{"compound": "amorphous InGaZnO4 cooled from the melt at 3 K/ps", "system": "O atom (bonded to 3 In; 3.74 Å from the defect) at interstitial H (charge -1; as a hydroxyl; nearest metals Zn at 2.3 Å, Ga at 2.3 Å, In at 2.5 Å, Ga at 2.8 Å and In at 2.8 Å)", "method": "DFT (r2SCAN)", "remark": "not checked against measurements; a learned potential made the glass; it may ionize in a larger cell; metals trap two of the electrons, and in HSE06 such forms are almost never as stable as charge +1; without the cell's charged background, about 0.2 eV higher per unit of positive charge; with the core hole its sign may differ", "O 1s binding energy shift without final-state effects, relative to the O average in the defect-free film [eV]": -0.57, "initial-state oxygen 1s core-electron binding energy minus that of the same atom without the defect [eV]": -0.11}